Simulation summary

M'-type TaTbO4, 600 K
functional: DFT-r2SCAN
100 × F_cubic/F_harmonic at classical thermal displacements: 20
Γ_4ph as a percentage of Γ_total for heat-carrying phonons: 9
wave-like tunneling share of κL in percent: 13

Hg2GeO4 (Fddd), 600 K
functional: r²SCAN+rVV10
100 × F_cubic/F_harmonic at classical thermal displacements: 25
Γ_4ph as a percentage of Γ_total for heat-carrying phonons: 26
wave-like tunneling share of κL in percent: 25

La2CrSbO7 (Imma), at 300 K
functional: r²SCAN+U
100 × F_cubic/F_harmonic at classical thermal displacements: 14
Γ_4ph as a percentage of Γ_total for heat-carrying phonons: 12
wave-like tunneling share of κL in percent: 10

rocksalt NaBr (Fm-3m), 300 K
functional: r²SCAN+rVV10
100 × F_cubic/F_harmonic at classical thermal displacements: 28
Γ_4ph as a percentage of Γ_total for heat-carrying phonons: 25
wave-like tunneling share of κL in percent: 2

La3CuGeS7 (P63), at 300 K
functional: DFT-r2SCAN
100 × F_cubic/F_harmonic at classical thermal displacements: 18
Γ_4ph as a percentage of Γ_total for heat-carrying phonons: 4
wave-like tunneling share of κL in percent: 6

AlGeO3 (P-31m), 300 K
functional: DFT-r2SCAN
100 × F_cubic/F_harmonic at classical thermal displacements: 13
Γ_4ph as a percentage of Γ_total for heat-carrying phonons: 2
wave-like tunneling share of κL in percent: 1

V2O5 (C2/m), at 300 K
functional: r²SCAN+rVV10
100 × F_cubic/F_harmonic at classical thermal displacements: 16
Γ_4ph as a percentage of Γ_total for heat-carrying phonons: 12
wave-like tunneling share of κL in percent: 4

SmPS4 (I4_1/acd), 600 K
functional: DFT-r2SCAN
100 × F_cubic/F_harmonic at classical thermal displacements: 23
Γ_4ph as a percentage of Γ_total for heat-carrying phonons: 11
wave-like tunneling share of κL in percent: 26

GaIn5S8 (I-4), 300 K
functional: DFT-r2SCAN
100 × F_cubic/F_harmonic at classical thermal displacements: 22
Γ_4ph as a percentage of Γ_total for heat-carrying phonons: 17
wave-like tunneling share of κL in percent: 47

SrTi(BO3)2 (R-3), at 300 K
functional: DFT-r2SCAN
100 × F_cubic/F_harmonic at classical thermal displacements: 14
Γ_4ph as a percentage of Γ_total for heat-carrying phonons: 8
wave-like tunneling share of κL in percent: 7

GdCuO3 (Pnma), at 300 K
functional: DFT-r2SCAN
100 × F_cubic/F_harmonic at classical thermal displacements: 16
Γ_4ph as a percentage of Γ_total for heat-carrying phonons: 4
wave-like tunneling share of κL in percent: 3

KP4N7 (Pnma), 300 K
functional: DFT-r2SCAN
100 × F_cubic/F_harmonic at classical thermal displacements: 12
Γ_4ph as a percentage of Γ_total for heat-carrying phonons: 11
wave-like tunneling share of κL in percent: 6

CrAgOF4 (P-1), 300 K
functional: r²SCAN+U
100 × F_cubic/F_harmonic at classical thermal displacements: 20
Γ_4ph as a percentage of Γ_total for heat-carrying phonons: 15
wave-like tunneling share of κL in percent: 14

ZnP3 (Pmmn), 300 K
functional: DFT-r2SCAN
100 × F_cubic/F_harmonic at classical thermal displacements: 16
Γ_4ph as a percentage of Γ_total for heat-carrying phonons: 5
wave-like tunneling share of κL in percent: 1

ZnNiSnO4 (Imma), at 600 K
functional: r²SCAN+U
100 × F_cubic/F_harmonic at classical thermal displacements: 22
Γ_4ph as a percentage of Γ_total for heat-carrying phonons: 8
wave-like tunneling share of κL in percent: 4

IrAgF5 (C2/c), 300 K
functional: DFT-r2SCAN
100 × F_cubic/F_harmonic at classical thermal displacements: 18
Γ_4ph as a percentage of Γ_total for heat-carrying phonons: 27
wave-like tunneling share of κL in percent: 26

AlBa3Sb3 (Cmce), 600 K
functional: r²SCAN+rVV10
100 × F_cubic/F_harmonic at classical thermal displacements: 30
Γ_4ph as a percentage of Γ_total for heat-carrying phonons: 11
wave-like tunneling share of κL in percent: 25

beta-Na2S2, 300 K
functional: DFT-r2SCAN
100 × F_cubic/F_harmonic at classical thermal displacements: 27
Γ_4ph as a percentage of Γ_total for heat-carrying phonons: 16
wave-like tunneling share of κL in percent: 11

corundum-type Ta2Mg4O9, 600 K
functional: DFT-r2SCAN
100 × F_cubic/F_harmonic at classical thermal displacements: 21
Γ_4ph as a percentage of Γ_total for heat-carrying phonons: 7
wave-like tunneling share of κL in percent: 20

SiS2-type BeCl2, 600 K
functional: r²SCAN+rVV10
100 × F_cubic/F_harmonic at classical thermal displacements: 26
Γ_4ph as a percentage of Γ_total for heat-carrying phonons: 41
wave-like tunneling share of κL in percent: 12

MgPtF6 (R-3), at 300 K
functional: DFT-r2SCAN
100 × F_cubic/F_harmonic at classical thermal displacements: 16
Γ_4ph as a percentage of Γ_total for heat-carrying phonons: 8
wave-like tunneling share of κL in percent: 3

β-LaSc3B4O12, 600 K
functional: DFT-r2SCAN
100 × F_cubic/F_harmonic at classical thermal displacements: 18
Γ_4ph as a percentage of Γ_total for heat-carrying phonons: 35
wave-like tunneling share of κL in percent: 52

luberoite (Pt5Se4), 600 K
functional: DFT-r2SCAN
100 × F_cubic/F_harmonic at classical thermal displacements: 22
Γ_4ph as a percentage of Γ_total for heat-carrying phonons: 9
wave-like tunneling share of κL in percent: 4

Rh2BaGe4S6 (Pbca), 300 K
functional: DFT-r2SCAN
100 × F_cubic/F_harmonic at classical thermal displacements: 14
Γ_4ph as a percentage of Γ_total for heat-carrying phonons: 5
wave-like tunneling share of κL in percent: 4